1. the reaction SiH3N(CH3)2* → N(CH3)2* + SiH3* on Si-terminated tetragonal WSi2(112) precovered with 9.6 CO per nm², 1.24 nm² cell: harmonic transition-state theory on rev-vdW-DF2 (remark: this method missed its lab check on clean surfaces' barriers; the surface itself rearranges; the layer rearranges into a lower form than its reference; an adsorbed state may be short-lived; the layer has a lower arrangement that the search missed; counts from the reactant's rearranged layer; the top may be too high, as its layer is in a higher form than the reactant's; the search may have missed a lower arrangement of the layer; may include a further rebuilding of the surface; the layer is metastable; may be too fast, as any rise to the separated fragments isn't counted) log10 kf(200 °C) in s⁻¹ -2.5, log10 kf(300 °C) in s⁻¹ -0.1, log10 kf(400 °C) in s⁻¹ 1.6
2. the reaction Ni(EtCp)2* + H* → Ni(EtCp)* + EtCpH* on Ni/Si-terminated NiSi(010) (axes b < a < c), EtCpH: 1-ethylcyclopentadiene: harmonic transition-state theory on optB88-vdW//rev-vdW-DF2 (remark: the same calculation in rev-vdW-DF2 missed its lab check on barriers; the path may rise further; only an estimate, as no saddle converged) base-10 logarithm of the per-site forward rate constant in s⁻¹ at 200 °C and unit coverages 0.3, base-10 logarithm of the per-site forward rate constant in s⁻¹ at 300 °C and unit coverages 2.7, base-10 logarithm of the per-site forward rate constant in s⁻¹ at 400 °C and unit coverages 4.4, log10 of the reverse rate coefficient in s⁻¹ per surface site at 300 °C, for unit coverages of the reacting species -15.8
3. loss of one H atom from adsorbed RuO3(OH) to the Al/Ru-terminated RuAl(110) surface, leaving RuO4* and H*: harmonic transition-state theory on r2SCAN+rVV10//rev-vdW-DF2 (remark: the same calculation in rev-vdW-DF2 missed its lab check on barriers; the slab's lower magnetic state isn't used) log10 kf(200 °C) in s⁻¹ 4.4, log10 kf(300 °C) in s⁻¹ 5.9, log10 kf(400 °C) in s⁻¹ 6.9, log10 of the reverse rate coefficient in s⁻¹ per surface site at 300 °C, for unit coverages of the reacting species -1.1
4. surface step SiH2Cl2* → SiH2Cl* + Cl* on the Ni termination of δ-Ni2Si(100) (cell axes b < a < c) covered beforehand with 2.9 PF3 per nm², A = 1.05 nm²: harmonic transition-state theory on r2SCAN+rVV10//rev-vdW-DF2 (remark: the same calculation in rev-vdW-DF2 missed its lab check on clean surfaces' barriers; the layer rearranges into a higher form than its reference, and a lower one may exist; it may split as it lands; the barrier may be too low, as DFT didn't follow the whole path) log10 kf(200 °C) in s⁻¹ 6.8, log10 kf(300 °C) in s⁻¹ 7.9, log10 kf(400 °C) in s⁻¹ 8.6
5. reaction SiH3N(CH3)2* → SiH2N(CH3)2* + H* on Si-terminated IrSi(011) (axes b < a < c) precovered with 3.8 N(CH3)2 per nm², A = 1.57 nm²: harmonic transition-state theory on rev-vdW-DF2 (remark: this method missed its lab check on clean surfaces' barriers; the layer rearranges into a higher form than its reference, and a lower one may exist; it may split as it lands; may be too fast, as any rise to the separated fragments isn't counted) log10 kf(200 °C) in s⁻¹ 10.1, log10 kf(300 °C) in s⁻¹ 10.5, log10 kf(400 °C) in s⁻¹ 10.8
6. dissociation of adsorbed H2 into 2 H adatoms on Ir(211) at a Cp coverage of 2.2 nm⁻², A = 1.82 nm²: harmonic transition-state theory on rev-vdW-DF2 (remark: this method missed its lab check on clean surfaces' barriers; it may split as it lands; the saddle is mainly another motion than the bond's breaking) log10 kf(200 °C) in s⁻¹ 11.0, log10 kf(300 °C) in s⁻¹ 11.2, log10 kf(400 °C) in s⁻¹ 11.3
7. CHCCH(CH)O* → CHCHO* + CHC* on Rh(100): harmonic transition-state theory on r2SCAN+rVV10//rev-vdW-DF2 (remark: the same calculation in rev-vdW-DF2 missed its lab check on barriers) log10 kf(200 °C) in s⁻¹ 7.7, log10 kf(300 °C) in s⁻¹ 8.8, log10 kf(400 °C) in s⁻¹ 9.5, log10 of the reverse rate coefficient in s⁻¹ per surface site at 300 °C, for unit coverages of the reacting species -1.6
8. reaction MoH2Cp2* → MoH2(cyclo[CCHCHCHCH])(Cp)* + H* on Mo(110) precovered with 10.3 CO per nm², A = 1.75 nm²: harmonic transition-state theory on optB88-vdW//rev-vdW-DF2 (remark: the same calculation in rev-vdW-DF2 missed its lab check on clean surfaces' barriers; an adsorbate's ring lies on the surface, and has nearly left its metal; an adsorbed state may be short-lived; the barrier may be far too high, as the path may not begin at the reactant's lowest pose; may be too fast, as any rise to the separated fragments isn't counted) log10 kf(200 °C) in s⁻¹ 3.4, log10 kf(300 °C) in s⁻¹ 5.3, log10 kf(400 °C) in s⁻¹ 6.5
9. the reaction RuO(cymene)* → RuO* + cymene* on Ru(10-11), cymene: p-cymene: harmonic transition-state theory on r2SCAN+rVV10//rev-vdW-DF2 (remark: the same calculation in rev-vdW-DF2 missed its lab check on barriers; an adsorbate's ring lies on the surface, and has nearly left its metal; the barrier may be far too high, as the path may not begin at the reactant's lowest pose) log10 kf(200 °C) in s⁻¹ 4.1, log10 kf(300 °C) in s⁻¹ 5.7, log10 kf(400 °C) in s⁻¹ 6.8
10. dissociation of HCO* into CH* and O* on the Si-terminated Mo3Si(110) surface precovered with 17.7 Si atoms/nm², A = 1.35 nm²: harmonic transition-state theory on RPBE//rev-vdW-DF2 (remark: the surface itself rearranges; the search may have missed a lower arrangement of the layer) log10 kf(200 °C) in s⁻¹ 7.1, log10 kf(300 °C) in s⁻¹ 8.2, log10 kf(400 °C) in s⁻¹ 8.9
11. the reaction Co(tmeda)Cl2* → CoCl2* + tmeda* on Si-terminated CoSi2(111) precovered with 5.4 CH3 per nm², 1.49 nm² cell, tmeda: tetramethylethylenediamine: harmonic transition-state theory on RPBE//rev-vdW-DF2 (remark: the surface itself rearranges; DFT didn't follow the whole path; may be too fast, as any rise to the separated fragments isn't counted) log10 kf(200 °C) in s⁻¹ 0.3, log10 kf(300 °C) in s⁻¹ 2.4, log10 kf(400 °C) in s⁻¹ 3.9
12. HCl* dissociation step to Cl* + H* on RhAl(110), Al/Rh termination, 8.9 O per nm² precoverage, A = 1.01 nm²: harmonic transition-state theory on optB88-vdW//rev-vdW-DF2 (remark: the same calculation in rev-vdW-DF2 missed its lab check on clean surfaces' barriers; the surface itself rearranges; an adsorbed state may be short-lived; only a state on top of the layer, and a chemisorbed one may have been missed; the saddle has no imaginary mode on a rigid slab; may include a further rebuilding of the surface) log10 kf(200 °C) in s⁻¹ 12.0, log10 kf(300 °C) in s⁻¹ 12.0, log10 kf(400 °C) in s⁻¹ 12.0
13. CH2N(ads) → HCN(ads) + H(ads) on Al/Cu-terminated θ-CuAl2(101): harmonic transition-state theory on RPBE//rev-vdW-DF2 log10 kf(200 °C) in s⁻¹ 3.6, log10 kf(300 °C) in s⁻¹ 5.3, log10 kf(400 °C) in s⁻¹ 6.5, log10 of the reverse rate coefficient in s⁻¹ per surface site at 300 °C, for unit coverages of the reacting species 7.2
14. loss of one H atom from adsorbed CH3CH2C to the surface, forming CH3CHC* and H*, on Si-terminated Mo5Si3(110): harmonic transition-state theory on optB88-vdW//rev-vdW-DF2 (remark: the same calculation in rev-vdW-DF2 missed its lab check on barriers) log10 kf(200 °C) in s⁻¹ 7.7, log10 kf(300 °C) in s⁻¹ 8.5, log10 kf(400 °C) in s⁻¹ 9.1, log10 of the reverse rate coefficient in s⁻¹ per surface site at 300 °C, for unit coverages of the reacting species 7.8
15. the reaction C2H5* → C2H4* + H* on Hf/N-terminated HfN(100): harmonic transition-state theory on rev-vdW-DF2 (remark: this method missed its lab check on barriers) log10 kf(200 °C) in s⁻¹ 2.6, log10 kf(300 °C) in s⁻¹ 4.5, log10 kf(400 °C) in s⁻¹ 5.8, log10 of the reverse rate coefficient in s⁻¹ per surface site at 300 °C, for unit coverages of the reacting species 6.6
16. the reaction Ta(CH3)3Cl2* → Ta(CH3)2Cl2* + CH3* on Si-terminated TaSi2(10-12) precovered with 13.8 H per nm², 1.53 nm² cell: harmonic transition-state theory on rev-vdW-DF2 (remark: this method missed its lab check on clean surfaces' barriers; the surface itself rearranges; may be too fast, as any rise to the separated fragments isn't counted) log10 kf(200 °C) in s⁻¹ 1.4, log10 kf(300 °C) in s⁻¹ 3.1, log10 kf(400 °C) in s⁻¹ 4.3, log10(sr) at 300 °C, with sr the reactive sticking coefficient without blocking by the layer -9.7
17. reaction RhCl3* → RhCl2* + Cl* on Si-terminated MnP-type RhSi(011) (axes b < a < c) precovered with 7.6 Cl per nm², A = 1.58 nm²: harmonic transition-state theory on rev-vdW-DF2 (remark: this method missed its lab check on clean surfaces' barriers; the layer rearranges into a higher form than its reference, and a lower one may exist; an adsorbed state may be short-lived; may be too fast, as any rise to the separated fragments isn't counted) log10 kf(200 °C) in s⁻¹ 10.6, log10 kf(300 °C) in s⁻¹ 11.0, log10 kf(400 °C) in s⁻¹ 11.3
18. the reaction SiCl2OCH3* → CH3O* + SiCl2* on Si-terminated HfSi(210) (axes b < c < a): harmonic transition-state theory on optB88-vdW//rev-vdW-DF2 (remark: the same calculation in rev-vdW-DF2 missed its lab check on barriers) log10 kf(200 °C) in s⁻¹ 7.3, log10 kf(300 °C) in s⁻¹ 8.4, log10 kf(400 °C) in s⁻¹ 9.1, log10 of the reverse rate coefficient in s⁻¹ per surface site at 300 °C, for unit coverages of the reacting species 8.2
19. dissociation step SiIOCH(CH3)2(a) → CH3CH(CH3)O(a) + SiI(a) on the Si-terminated C49-TiSi2(021) slab (bulk cell with a < c < b): harmonic transition-state theory on rev-vdW-DF2 (remark: this method missed its lab check on barriers) log10 kf(200 °C) in s⁻¹ 8.6, log10 kf(300 °C) in s⁻¹ 9.3, log10 kf(400 °C) in s⁻¹ 9.7, log10 of the reverse rate coefficient in s⁻¹ per surface site at 300 °C, for unit coverages of the reacting species 3.1
20. reaction Ni(iPr-amd)2* → Ni(iPr-amd)* + iPr-amd* on Al/Ni-terminated NiAl(110) precovered with 12.2 Al per nm², 1.64 nm² cell, iPr-amd: N,N'-diisopropylacetamidinate: harmonic transition-state theory on RPBE//rev-vdW-DF2 (remark: the surface itself rearranges; the saddle has no imaginary mode on a rigid slab; may be too fast, as any rise to the separated fragments isn't counted) log10 kf(200 °C) in s⁻¹ 9.7, log10 kf(300 °C) in s⁻¹ 10.2, log10 kf(400 °C) in s⁻¹ 10.5
21. reaction Ni(cyclo[C(CHCH3)CHCHCHCH])(EtCp)* → Ni(EtCp)* + cyclo[C(CHCH3)CHCHCHCH]* on Ni(111): harmonic transition-state theory on optB88-vdW//rev-vdW-DF2 (remark: the same calculation in rev-vdW-DF2 missed its lab check on barriers; an adsorbate's ring lies on the surface, and has nearly left its metal) log10 kf(200 °C) in s⁻¹ 10.7, log10 kf(300 °C) in s⁻¹ 11.1, log10 kf(400 °C) in s⁻¹ 11.5
22. the reaction AlH3Cl* → AlH3* + Cl* on Al/Cu-terminated η2-CuAl(001) (axes b < c < a): harmonic transition-state theory on r2SCAN+rVV10//rev-vdW-DF2 (remark: the same calculation in rev-vdW-DF2 missed its lab check on barriers; an earlier saddle may be higher) log10 kf(200 °C) in s⁻¹ 8.1, log10 kf(300 °C) in s⁻¹ 8.9, log10 kf(400 °C) in s⁻¹ 9.5, log10 of the reverse rate coefficient in s⁻¹ per surface site at 300 °C, for unit coverages of the reacting species 10.3
23. reaction Al(CH3CH(CH2)CH3)3* → Al(CH3CH(CH2)CH3)2* + CH3CH(CH2)CH3* on Al/Sc-terminated Al3Sc(111) precovered with 10.3 Sc per nm², A = 2.03 nm²: harmonic transition-state theory on rev-vdW-DF2 (remark: this method missed its lab check on clean surfaces' barriers; the surface itself rearranges; no saddle was found on the path; may be too fast, as any rise to the separated fragments isn't counted) log10 kf(200 °C) in s⁻¹ 10.9, log10 kf(300 °C) in s⁻¹ 11.5, log10 kf(400 °C) in s⁻¹ 12.0, log10 of the reaction probability per incident gas molecule at 300 °C 0.0
24. CH3C(O)CHCHCHCH* → CH2C(O)CHCHCHCH* + H* on Pt(111): harmonic transition-state theory on rev-vdW-DF2 (remark: this method missed its lab check on barriers) log10 kf(200 °C) in s⁻¹ 4.5, log10 kf(300 °C) in s⁻¹ 5.8, log10 kf(400 °C) in s⁻¹ 6.8, log10 of the reverse rate coefficient in s⁻¹ per surface site at 300 °C, for unit coverages of the reacting species 4.8
25. the reaction Al(CH3)3Cl* → Al(CH3)3* + Cl* on Al-terminated D023-ZrAl3(110): harmonic transition-state theory on RPBE//rev-vdW-DF2 log10 kf(200 °C) in s⁻¹ 7.6, log10 kf(300 °C) in s⁻¹ 8.7, log10 kf(400 °C) in s⁻¹ 9.5, log10 of the reverse rate coefficient in s⁻¹ per surface site at 300 °C, for unit coverages of the reacting species 6.3
26. reaction cyclo[C(CH2)CCHCHCH]* → cyclo[C(CH)CCHCHCH]* + H* on Si-terminated PtSi(011) (axes b < a < c) precovered with 15.8 Si per nm², A = 1.58 nm²: harmonic transition-state theory on optB88-vdW//rev-vdW-DF2 (remark: the same calculation in rev-vdW-DF2 missed its lab check on clean surfaces' barriers; the surface itself rearranges; the layer rearranges into a higher form than its reference, and a lower one may exist; the search may have missed a lower arrangement of the layer) log10 kf(200 °C) in s⁻¹ 1.2, log10 kf(300 °C) in s⁻¹ 3.3, log10 kf(400 °C) in s⁻¹ 4.7
27. surface reaction SiH3CH3* → CH3* + SiH3* on tetragonal MoSi2(110) (Mo/Si termination): harmonic transition-state theory on r2SCAN+rVV10//rev-vdW-DF2 (remark: the same calculation in rev-vdW-DF2 missed its lab check on barriers) log10 kf(200 °C) in s⁻¹ -1.1, log10 kf(300 °C) in s⁻¹ 1.2, log10 kf(400 °C) in s⁻¹ 2.8, log10 of the reverse rate coefficient in s⁻¹ per surface site at 300 °C, for unit coverages of the reacting species 7.6, log10 of the reaction probability per incident gas molecule at 300 °C -1.8
28. the reaction AlHCl2* → AlCl2* + H* on Co(0001): harmonic transition-state theory on RPBE//rev-vdW-DF2 (remark: a bond is so stretched that an adsorbate may be little more than its pieces; no saddle, as the path falls straight to the products) log10 kf(200 °C) in s⁻¹ 13.0, log10 kf(300 °C) in s⁻¹ 12.9, log10 kf(400 °C) in s⁻¹ 12.7
29. the reaction CH3C(CH3)O* + O* → CH3C(CH2)O* + OH* on W(110): harmonic transition-state theory on r2SCAN+rVV10//rev-vdW-DF2 (remark: the same calculation in rev-vdW-DF2 missed its lab check on barriers) base-10 logarithm of the per-site forward rate constant in s⁻¹ at 200 °C and unit coverages -0.9, base-10 logarithm of the per-site forward rate constant in s⁻¹ at 300 °C and unit coverages 1.4, base-10 logarithm of the per-site forward rate constant in s⁻¹ at 400 °C and unit coverages 3.0, log10 of the reverse rate coefficient in s⁻¹ per surface site at 300 °C, for unit coverages of the reacting species 6.2
30. reaction Ti(N(CH3)2)(NH3)(Cp)* → Ti(N(CH3)2)(Cp)* + NH3* on N/Ti-terminated TiN(100): harmonic transition-state theory on optB88-vdW//rev-vdW-DF2 (remark: the same calculation in rev-vdW-DF2 missed its lab check on barriers) log10 kf(200 °C) in s⁻¹ 12.4, log10 kf(300 °C) in s⁻¹ 12.4, log10 kf(400 °C) in s⁻¹ 12.5, log10 of the reverse rate coefficient in s⁻¹ per surface site at 300 °C, for unit coverages of the reacting species 7.8
31. the reaction Al(C2H5)3* → Al(C2H5)2* + C2H5* on Al-terminated Al3Ti(110) precovered with 2.9 N(CH3)2 per nm², 1.4 nm² cell: harmonic transition-state theory on optB88-vdW//rev-vdW-DF2 (remark: the same calculation in rev-vdW-DF2 missed its lab check on clean surfaces' barriers; it may split as it lands; may be too fast, as any rise to the separated fragments isn't counted) log10 kf(200 °C) in s⁻¹ 5.9, log10 kf(300 °C) in s⁻¹ 6.8, log10 kf(400 °C) in s⁻¹ 7.4
32. reaction Si3H8* → SiH3SiH2SiH2* + H* on Si-terminated NiSi2(111) precovered with 7.8 CO per nm², A = 1.15 nm²: harmonic transition-state theory on optB88-vdW//rev-vdW-DF2 (remark: the same calculation in rev-vdW-DF2 missed its lab check on clean surfaces' barriers; the surface itself rearranges; the layer rearranges into a lower form than its reference; an adsorbed state may be short-lived; the layer has a lower arrangement that the search missed; counts from the reactant's rearranged layer; the top may be too high, as its layer is in a higher form than the reactant's; the layer is metastable) log10 kf(200 °C) in s⁻¹ 4.1, log10 kf(300 °C) in s⁻¹ 5.3, log10 kf(400 °C) in s⁻¹ 6.2